Formula, Space group, Case, Method, Remark, Result
cubic Cs₂NaAlCl₆, Fm3̄m, "under biaxial strain of -3% in the (001) plane, other dimensions fixed", PBE+D3(BJ), -, electron effective mass 0.44 electron masses
tetragonal B₂AsSb, P4̄m2, -, PBE+D3(BJ), without LO-TO splitting, highest zone-center phonon 675 cm⁻¹